Calculated properties

RPBE//rev-vdW-DF2 predicts that the reaction HI* → H* + I* on Ir(111) precovered with 1.9 hfac per nm² (1.61 nm² cell, hfac: hexafluoroacetylacetonate) (remark: the saddle is mainly another motion than the bond's breaking) has an activation barrier from the adsorbed reactant of 0.12 eV and a reverse activation barrier from the separately adsorbed products of 1.48 eV.

optB88-vdW//rev-vdW-DF2 gives the reaction HI* → H* + I* on Mo(110) precovered with 1.7 PhEt per nm² (1.75 nm² cell, PhEt: ethylbenzene) (remark: the same calculation in rev-vdW-DF2 missed its lab check on clean surfaces' barriers; the search may have missed a lower arrangement of the layer; the saddle is mainly another motion than the bond's breaking) an activation barrier from the adsorbed reactant of 0.03 eV and a reverse activation barrier from the separately adsorbed products of 2.56 eV.

optB88-vdW//rev-vdW-DF2 predicts that the dissociation of adsorbed Hf(NH₃)Br₄ into adsorbed Hf(NH₂)Br₄ and H on the Hf/N-terminated HfN(100) surface (remark: the same calculation in rev-vdW-DF2 missed its lab check; a much lower path may exist) has an activation barrier from the adsorbed reactant of 1.74 eV.

r²SCAN+rVV10//rev-vdW-DF2 predicts that the dissociation of adsorbed CH₃CH₂NH₂ into adsorbed CH₂CH₂NH₂ and H on the Co/Si-terminated CoSi₂(110) surface (remark: the same calculation in rev-vdW-DF2 missed its lab check) has an activation barrier from the adsorbed reactant of 0.87 eV and an energy of the transition state relative to the gas-phase reactant of -0.51 eV.

r²SCAN+rVV10//rev-vdW-DF2 gives CCCC(C)O* dissociating to CCCCC* + O* on Al/Cu-terminated η2-CuAl(001) (b < c < a) (remark: the same calculation in rev-vdW-DF2 missed its lab check; the surface itself rearranges) an activation barrier from the adsorbed reactant of 1.20 eV.

RPBE//rev-vdW-DF2 gives the elementary step (CH₃)₂NNH₂* + * → CH₃N(CH₂)NH₂* + H* on Ni(111) an activation barrier from the adsorbed reactant of 0.79 eV and an energy of the transition state relative to the gas-phase reactant of 0.62 eV.

optB88-vdW//rev-vdW-DF2 gives the reaction Al(C2H5)Cl* → AlCl* + C2H5* on Al-terminated NiAl(100) (remark: the same calculation in rev-vdW-DF2 missed its lab check) an activation barrier from the adsorbed reactant of 0.37 eV.

optB88-vdW//rev-vdW-DF2 gives the reaction Ru(EtCp)(dmpd)* → Ru(CH3C(CH)CHC(CH2)CH3)(EtCp)* + H* on Ru(10-15) precovered with 1.2 (EtCp) per nm² (1.69 nm² cell, dmpd: 2,4-dimethylpentadienyl) (remark: the same calculation in rev-vdW-DF2 missed its lab check on clean surfaces' barriers) an activation barrier from the adsorbed reactant of 0.38 eV, an energy of the transition state relative to the gas-phase reactant of -3.49 eV and an energy of the transition state less that on the clean surface, both relative to the gas of 0.31 eV.